Computed values

In$_{2}$GaP$_{3}$ (I$\bar{4}$m2, tetragonal), ε$_{biax}$ = -2% in the (001) plane
functional: r²SCAN
strain-induced change in total energy: 6.804 meV per atom
avg. in-plane stress (+ = tension): -2.318 GPa

TiSiO$_{4}$ (Cmmm, orthorhombic), uniaxially strained by +1% along [001]
functional: MACE-MPA-0 (machine-learned potential)
strain-induced change in total energy: 1.224 meV per atom
uniaxial stress (+ tensile, − compressive): 4.215 GPa

TiPtSi (Pnma, orthorhombic), +3% biaxial strain parallel to (001), zero out-of-plane strain
functional: MACE-MPA-0 (machine-learned potential)
strain-induced change in total energy: 30.81 meV per atom
avg. in-plane stress (+ = tension): 10.01 GPa

Cs$_{2}$Au$_{2}$Br$_{5}$Cl (Fmm2, orthorhombic), ε$_{biax}$ = +3% in the (001) plane
functional: PET-OMat-S (machine-learned potential)
strain-induced change in total energy: 4.169 meV per atom
avg. in-plane stress (+ = tension): 0.540 GPa

In2AlN3 (P-3m1), -1.2% uniaxial strain along [11-20]
functional: MACE-MPA-0 (machine-learned potential)
strain-induced change in total energy: 1.292 meV per atom
uniaxial stress (+ tensile, − compressive): -3.039 GPa

GeBi$_{2}$Sb$_{2}$Te$_{7}$ (P$\bar{3}$m1, trigonal), ε$_{biax}$ = +1% in the (0001) plane
functional: LDA
strain-induced change in total energy: 1.484 meV per atom
avg. in-plane stress (+ = tension): 0.758 GPa

WMoCuAl$_{5}$ (P4/mmm, tetragonal), +2.25% shear, axes [110] and [001]
functional: MACE-MPA-0 (machine-learned potential)
strain-induced change in total energy: 2.372 meV per atom
τ: 2.361 GPa

As$_{2}$S$_{3}$ (P$\bar{1}$, triclinic), uniaxially strained by -1.5% along [100]
functional: LDA
remark: doubtful: it includes the strain energy of another functional's geometry
strain-induced change in total energy: 0.288 meV per atom

LaAgPb$_{5}$ (P4/mmm, tetragonal), +1.5% biaxial strain parallel to (001), zero out-of-plane strain
functional: PBE
remark: doubtful
strain-induced change in total energy: 3.719 meV per atom

α-CsSnI3 (Pm-3m), +1.6% uniaxial strain along [001]
functional: r²SCAN
strain-induced change in total energy: 1.488 meV per atom
uniaxial stress (+ tensile, − compressive): 0.594 GPa

In$_{2}$GaAlO$_{6}$ (R3, rhombohedral), ε$_{biax}$ = +1.5% in the (10$\bar{1}$0) plane
functional: PBEsol
strain-induced change in total energy: 4.502 meV per atom
avg. in-plane stress (+ = tension): 4.382 GPa

Al3GaSb2As2 (Fmm2), +1.6% biaxial strain in the (001) plane, other dimensions held
functional: MACE-MPA-0 (machine-learned potential)
strain-induced change in total energy: 5.063 meV per atom
avg. in-plane stress (+ = tension): 1.852 GPa

MgCdZnO$_{3}$ (P3m1, trigonal), +4.5% strain along the [0001] axis, no transverse cell relaxation
functional: PBE
strain-induced change in total energy: 16.92 meV per atom
uniaxial stress (+ tensile, − compressive): 8.826 GPa

LaPdGa$_{6}$ (P4/mmm, tetragonal), ε$_{biax}$ = -1.2% in the (110) plane
functional: PET-OMAD-S (machine-learned potential)
strain-induced change in total energy: 1.493 meV per atom
avg. in-plane stress (+ = tension): -1.071 GPa

Co$_{4}$GeSi$_{3}$ (R3, rhombohedral), +2% strain along the [11$\bar{2}$0] axis, no transverse cell relaxation
functional: SevenNet-0 (machine-learned potential)
strain-induced change in total energy: 4.008 meV per atom
uniaxial stress (+ tensile, − compressive): 5.542 GPa

SnS2, sheet, +1.6% uniaxial strain along a shortest lattice vector, other dimensions held
functional: PBE
strain-induced change in total energy: 1.809 meV per atom
uniaxial stress (tension positive): 1.022 N/m